Q: What does r²SCAN+rVV10 give for the band of the antisymmetric Hf-N stretch of N bonded to two C and Hf (mixed with the rock of CH3 bonded to N; symmetric N-C stretch of CH3 bonded to N; one mode per cell) at the reacting site after the step Ge-O-H* + Hf(NMe2)4 → Ge-O-Hf(NMe2)3* + HNMe2 (earlier: GeCl4 binds at O-H and loses Cl as HCl, then H2O replaces the grafted group's Cl with OH, releasing HCl (three times)) on Q³ α-cristobalite SiO2(101) surface (4.9 SiOH nm⁻²) (1.6 nm² cell) (remark: not checked against measurements; the product may have lower forms)?
A: The infrared intensity (per cell, field normal to the surface) is 1.4 km/mol.